Within r²SCAN+rVV10, monoclinic MoV2TiO10 (space group P21) is found to have a compression modulus of 43 GPa.
Na10TaGaP6 (space group P21) was studied in DFT-r2SCAN, where its cell volume per atom equals 21.7 Å^3/atom.
Within DFT-r2SCAN, the (100) surface plane of orthorhombic Cu2BaP4 (space group Fddd) is found to have a workfunction of 4.10 eV.
Within DFT-r2SCAN, the (110) surface plane of beta-NaFeO2-type cadmium germanium nitride (remark: may be polar) is found to have a surface energy of 1.67 J/m².
Within DFT-HSE06, pyrochlore samarium zirconate (remark: 4f levels left out) is found to have a theoretical Eg^dir of 4.88 eV and a theoretical band-gap energy (incl. SOC) of 4.82 eV.
Within DFT-r2SCAN, the (001) surface plane of tetragonal Ni3YGe3 (space group P4/nmm) is found to have an Ead (intact H2O, r2SCAN) of -0.14 eV.
Within r²SCAN+rVV10, CuIrTe2 (space group R-3m) is found to have an energy cost of exfoliation per unit area (ΔE_exf) of 32.5 meV/Å^2 and an exfoliation energy excluding the vdW contribution of 8.9 meV/Å^2.
Within r²SCAN+rVV10, hexagonal Ti12CsB6O6N6 (space group P-62m) is found to have a formation energy of -2.10 eV atom⁻¹.
tetragonal Zn3Hg3Se4S2 (space group P-421m) was studied in DD-r²SCANH with spin-orbit coupling, where its bandgap difference (lowest direct − fundamental, DD-r2SCANH) equals 0.00 eV.
rhombohedral NiCuO2 (space group R-3m) was studied in DFT-r2SCAN, where its compression modulus equals 171 GPa.
Within DFT-r2SCAN, the (102) surface of YCuOTe (space group P4/nmm) is found to have an IP of 3.74 eV.
Within DFT-r2SCAN, tetragonal MoWB2 (space group I41md) is found to have a formation energy of -0.46 eV atom⁻¹.